1. Ag₂SbF₈ [C2/m, no. 12], (010) surface plane, 7.7 Å thick: r2SCAN meta-GGA vacuum work function 7.43 eV
2. TiMoSi [Pnma], (001) surface, 8.0 Å film: r2SCAN meta-GGA vacuum work function 4.50 eV
3. Sc6PtCu5 [Cmmm], (010) surface, 6.8 Å film: r2SCAN+SOC vacuum work function 3.54 eV
4. WPd3, (100) film, about 9 Å thick ({0001} on the underlying hexagonal axes), with Ni for the outermost Pd: HSE12s vacuum work function 4.94 eV